DFT results

Ga3AlSb4 (space group Amm2) | r2SCAN | lattice parameter a: 4.348 angstrom | lattice parameter b: 8.699 angstrom | length of lattice vector c: 12.27 angstrom | density ρ: 5.175 g/cm³ | average distance from each atom to its closest neighbor: 2.658 angstrom | average bond length from Sb to its 4 closest atoms: 2.661 angstrom
Li4In2SbAs (space group Pmma), 2 + 2 superlattice | PET-OMAD-S (machine-learned potential) | cell volume per atom: 18.5 A^3/atom
Mg2Zn2S3Se (space group Cm), 4 + 4 superlattice | r2SCAN | effective mass of electrons: 0.23 m_e
bismuth telluride, freestanding sheet, two layers, turned 180°, Te over Bi | RPBE+D3 (remark: doubtful) | ionization potential: 4.92 eV
CsAgO (space group Cmcm) | SevenNet-0 (machine-learned potential) (remark: doubtful: it relaxed to a cell whose proportions differ from the given one's by over 8%) | formation energy from the elements: -0.78 eV atom⁻¹
Nb2CN (space group P-6m2), 4 + 4 superlattice | PBE | density of states within about 0.4 eV of the Fermi energy: 0.487 states/eV per atom
HfSSe (space group C2/m) | r2SCAN+D3(BJ) | lattice parameter a: 13.66 angstrom | lattice parameter b: 3.679 angstrom | length of lattice vector c: 6.370 angstrom | density ρ: 6.733 g/cm³ | average distance from each atom to its closest neighbor: 2.576 angstrom | β (conventional cell): 116.9 °
Mg2CdAsP (space group Pmm2), 1 + 1 superlattice | PBEsol | cell volume per atom: 20.3 A^3/atom